Calculated properties

TASK gives C6H12Se2 in P-1 (remark: doubtful) an average electron effective mass of 3.42 m_0.